Simulation summary

When an In-on-P antisite (In_P) in zinc blende InP [F-43m, #216] (charge +4, atom: P with 5 In at 2.56 to 2.88 Å, 2.9 Å from the defect) is calculated with r2SCAN ΔSCF (remark: such values missed their lab check, which had only other elements; one k-point can split like atoms by about 0.3 eV), the P 2p core-level binding energy shift from the defect-free crystal is 1.16 eV, the initial-state P 2p binding-energy shift with respect to the pristine crystal is 1.29 eV and the final-state relaxation contribution to the P 2p BE shift from the perfect-lattice value is -0.13 eV.
When a P vacancy next to interstitial H (V_P–H_i) in zinc blende GaP [F-43m, #216] (charge 0, atom: P with 4 Ga at 2.37 to 2.41 Å, 3.7 Å from the defect) is calculated with HSE06 ΔSCF on r2SCAN geometries (remark: such values missed their lab check, which had only other elements; one k-point can split like atoms by about 0.3 eV), the P 2p core-level binding energy shift from the defect-free crystal is 0.13 eV.
We ran r2SCAN ΔSCF on an As atom occupying a Si lattice site next to a P atom occupying a Si lattice site (As_Si–P_Si) in 4H-SiC [P6_3mc, #186] (4H polytype, charge 0, on the Si site with 4 C at 1.88 to 1.89 Å and the Si site with 4 C at 1.89 to 1.90 Å, atom: P with 4 C at 1.67 to 1.94 Å, part of the defect) (remark: such values missed their lab check, which had only other elements) and found that its P 2p binding energy minus that of phosphorus substituting for silicon in charge state +1 is -1.33 eV, its P 2p initial-state CLS vs. P_Si (q = +1) is -1.16 eV and its final-state component of the P 2p CLS (vs. P_Si with q = +1) is -0.17 eV.